Computed values

Crystal, Space group, Theory, Remark, Density of states N(E) averaged over approximately EF ± 0.2 eV [states/eV per atom], Average Fermi velocity [10⁵ m/s], Spin polarization near EF [%], Highest spin magnetic moment among all atomic sites [μ_B], lab value
tetragonal Mn3Ge, I4/mmm, r2SCAN+rVV10, not the ground state, 0.620, 3.957, -32.21, 3.521, "ordered moment 3.3 μB (D0_22, for Mn, 298 K, composition Mn3.4Ge, site I, alternative solution)"